First-principles data

At the ωB97X-D3(BJ) level, the gas-phase protolysis ReF6 + H2O2 → Re(OOH)F5 + HF shows a first reactant's reacting Re–F bond length of 1.82 Å, a Mayer bond order of the first reactant's reacting rhenium–fluorine bond of 1.07, a Re Hirshfeld charge (first reactant) of 0.92 e, a H–O bond length (reacting bond, second reactant) of 0.97 Å and a Mayer bond index for the H-O bond that reacts in the second reactant of 0.98.